Simulation summary

Hf2TiRh (P4/mmm) | r2SCAN | interband imaginary permittivity ε″ at 3 eV: 11 | interband imaginary permittivity ε″ at 5 eV: 12